## amorphous InGaZnO4, O atom (bonded to 2 In and 1 Ga; to 3 In and 1 Ga without the defect; 1.97 Å from the defect) at interstitial H (charge -1; as a hydroxyl; nearest metals Zn at 2.4 Å, Ga at 2.4 Å, Zn at 2.5 Å, In at 2.7 Å and In at 2.8 Å)
r2SCAN results
remark: not checked against measurements; a learned potential made the glass; metals trap two of the electrons, and in HSE06 such forms are almost never as stable as charge +1; without the cell's charged background, about 0.2 eV higher per unit of positive charge; with the core hole its sign may differ
O 1s binding energy shift without final-state effects, relative to the O average in the defect-free film: -0.25 eV
ΔEB(O 1s, initial state) with respect to the same site in the defect-free cell: -0.04 eV